| crystal | space group | method | result | measured |
|---|---|---|---|---|
| Pt3Rh5 | #119 | r2SCAN | density 15.91 g/cm3; average nearest-neighbor distance ⟨dNN⟩ 2.707 Å; unit-cell parameter a 3.855 Å; lattice constant c 15.45 Å; average distance from the Rh site to its 12 nearest neighbors 2.725 Å | - |
| KF2H | #166 | PBEsol | density 1.912 g/cm3; average nearest-neighbor distance ⟨dNN⟩ 1.521 Å; unit-cell parameter a 4.040 Å; lattice constant c 14.40 Å; average distance from the K site to its 6 nearest neighbors 2.648 Å | KF2H (I4/mcm): density = 2.37 g/cm³ |